DFT results

When a sheet of Ta2PdS6 is calculated with DFT-PBEsol, the formation energy from the elements is -0.89 eV per atom. When the (110) surface of TaNbC2 (space group P4/mmm) (4.4 Å film) is calculated with DFT-r2SCAN (remark: doubtful: it includes the strain energy of another functional's geometry), the E_surf is 1.68 J m-2. When a neutral Ni vacancy (site 1 of 2) in CoNi3Si8 (space group C2/m) (36-atom cell, from the pure elements) is calculated with PW91 (remark: doubtful: it includes the strain energy of another functional's geometry), the defect formation enthalpy ΔHf is 2.37 eV. We ran PET-MAD-S 1.6 (machine-learned potential) on CsRbPtI6 (space group #216) and found that its arithmetic mean of the Voigt and Reuss shear moduli is 6.04 GPa, its modulus of elasticity (Hill average) is 15.09 GPa, its largest normal-mode wavenumber at the simulation cell's Brillouin-zone center is 179.9 1/cm, its enthalpy of mixing ΔH_mix from the Fm-3m end members Cs2PtI6 and Rb2PtI6 is 0.648 meV/atom, its Poisson's ratio (Voigt–Reuss–Hill average) is 0.249 and its polycrystalline longitudinal sound velocity is 1.859 km/s. We ran DFT-r2SCAN on the (010) face of WMo4C5 (space group #38) (7.2 Å film) (remark: doubtful: it includes the strain energy of another functional's geometry) and found that its E_surf is 3.62 J m-2. We ran AM05 on Sn3Ge8Si3 (space group #8) and found that its DOS within ~0.4 eV of EF is 0.085 states/eV per atom. When HfNCl (hafnium nitride chloride) (space group #59) is calculated with PBE+D3(BJ), the unit cell dimension a is 3.476 Å, the b-axis lattice constant is 4.120 Å, the unit-cell edge length c is 8.020 Å, the D_calc is 6.591 g/cm³, the average nearest-neighbour interatomic distance is 2.276 Å and the average interlayer distance d is 8.020 Å. When RbNaF2 (space group #123) is calculated with DFT (LDA) (remark: doubtful: it includes the strain energy of another functional's geometry), the formation energy from the elements is -2.69 eV per atom. When Mo2SeTe3 (space group #11) is calculated with rev-vdW-DF2, the unit cell dimension a is 6.024 Å, the b-axis lattice constant is 3.481 Å, the unit-cell edge length c is 14.01 Å, the D_calc is 7.389 g/cm³, the average nearest-neighbour interatomic distance is 2.636 Å and the cell angle beta (conventional cell) is 90.89 °. When In2SeS (space group #31) is calculated with DFT-PBEsol (remark: doubtful), the total (electronic + ionic) dielectric constant is 21.6. We ran SCAN on SnGeSi2O8 (space group P1) and found that its electron effective mass is 0.67 m0. We ran DFT-PBE on the (0001) face of KMo3Te3 (space group #176) (9.1 Å film) (remark: doubtful: it includes the strain energy of another functional's geometry) and found that its E_surf is 0.76 J m-2.